Computed values

compound, symmetry, system, theory, result, experiment
Ca2OTe, "P4/nmm, tetragonal", -, CAM-B3LYP, calculated smallest direct gap 5.627 eV, -
LaSc3InN5, "Imm2, orthorhombic", -, DD-r2SCANH+SOC, calculated smallest direct gap 1.085 eV, -
gallium(I) bromide (GaBr), "C2/m, monoclinic", keeping the GaCl lattice, HSE06+D3(BJ), calculated smallest direct gap 1.092 eV, -
Ga4AlBN6, "R3, rhombohedral", "ε = +2% along [0001], all other strain components zero", HSE06 hybrid DFT, calculated smallest direct gap 3.830 eV, -
In3Ga2AlAs6, "C222, orthorhombic", -, r2SCAN meta-GGA, calculated smallest direct gap 0.601 eV, -
SrAl2Te4, "I422, tetragonal", keeping the CaAl2Te4 lattice, HSE06 hybrid DFT, calculated smallest direct gap 2.304 eV, -
Y6WO12, "R-3, rhombohedral", (11-20) in-plane biaxial strain of -3%, HSE06 hybrid DFT, calculated smallest direct gap 4.516 eV, -
cubic SrTiO3, Pm-3m, +2.25% shear strain between [110] and [001], r2SCAN+D3(BJ)-ATM, calculated smallest direct gap 2.537 eV, unstrained SrTiO3 (Pm-3m): smallest direct gap = 3.74 eV (photoelectrolysis quantum efficiency)
InAl3P3Sb, P3m1, -, r2SCAN meta-GGA, calculated smallest direct gap 0.787 eV, -
Mg4CdSe5, "R3m, rhombohedral", -, HSE06 hybrid DFT, calculated smallest direct gap 2.659 eV, -
chalcopyrite silver aluminum selenide, -, -, HISS+SOC, calculated smallest direct gap 2.732 eV, band gap = 2.55 eV (chalcopyrite)
AgMn2InTe4, I-42m, "+1.5% biaxial strain in the (001) plane, other dimensions held", DFT-LDA, calculated smallest direct gap 0.985 eV, -
sphalerite (zinc sulfide), -, (111) in-plane biaxial strain of -0.5%, ωB97X, calculated smallest direct gap 8.058 eV, "unstrained ZnS (cubic, F-43m): band gap = 3.8 eV (single crystal)"
SrAg2GeS4, "I222, orthorhombic", -, HSE06 hybrid DFT, calculated smallest direct gap 1.792 eV; hole eff. mass (directional harmonic avg.) 0.424 m_0, -
LN-type zinc metastannate, -, uniaxial [1-100] strain of +1.5%, HSE06 hybrid DFT, calculated smallest direct gap 3.068 eV, unstrained ZnSnO3 (R3c): band gap = 3.4 eV
SrZnP, "C2/m, monoclinic", -, HSE06 hybrid DFT, calculated smallest direct gap 1.343 eV, -